First-principles data

With HSEsol, we obtain for the (110) surface plane of LaHS2 in P21/m, no. 11 (film 10.1 angstroms in thickness) an ionisation energy of 4.75 eV.

Calculations on the (110) surface plane of ordered InP0.5As0.5 in P4/mmm, no. 123 (film 8.3 angstroms in thickness) with PBEsol+D3(BJ) (remark: doubtful: it includes the strain energy of another functional's geometry) yield a γ_surf of 0.89 J m-2.

With r2SCAN, we obtain for Fe substituting for Cu (site 2 of 2) in Ni2Ag2Cu2Al9 in P3m1, no. 156 (on 1 of 6 sublattice sites) a density of states within about 0.4 eV of the Fermi energy of 0.215 states/eV per atom.

Calculations on Cl substituting for Se in Nb5Se4 in I4/m, no. 87 (on 1 of 12 sublattice sites) with PBEsol yield a density of states within about 0.4 eV of the Fermi energy of 0.548 states/eV per atom.

With optB88-vdW, we obtain for a neutral Te-site vacancy (next to 4 Ni) in AuNi5Te8 in I-4m2, no. 119 (28-atom supercell, referenced to the pure elements) (remark: doubtful: it includes the strain energy of another functional's geometry) a formation energy of 1.91 eV.

Calculations on the (0001) surface plane of Ni3Ge2 in R-3m, no. 166 (film 18.3 angstroms in thickness) with r²SCAN+rVV10 yield a γ_surf of 1.71 J m-2.

With HSE06, we obtain for the (11-20) surface plane of PdCo2NiGe2 in P3m1, no. 156 (film 4.0 angstroms in thickness) a calculated band gap of 0.00 eV.

With PBEsol, we obtain for Cr substituting for Ta in M-type GdTaO4 (on 1 of 4 sublattice sites) a total spin magnetic moment of the cell of 29 μB and a largest on-site spin moment of 6.886 μB.

Calculations on La2Ti3MnB4 in C222 with PBEsol yield an E_f of -0.13 eV/atom.

Calculations on the (100) surface of Pt7Sn3 in C2/m (22.8 Å film) with r²SCAN+SOC yield a density of states within about 0.2 eV of the Fermi energy of 0.300 states/eV per atom.

Calculations on the (010) surface plane of MgZr3Pt2PdIn2 in Amm2, no. 38 (film 13.1 angstroms in thickness) with HSE06 (remark: doubtful: it includes the strain energy of another functional's geometry) yield a γ_surf of 1.83 J m-2.

Calculations on W substituting for Hf in full-Heusler HfNi2Sn (on 1 of 8 sublattice sites) with MS-B86bl (remark: doubtful: it includes the strain energy of another functional's geometry) yield an energy of substitution of 2.67 eV.